{"formula": "MoF3", "sg": "P6322", "xc": "r²SCAN+U", "formation energy per atom [eV per atom]": -2.79}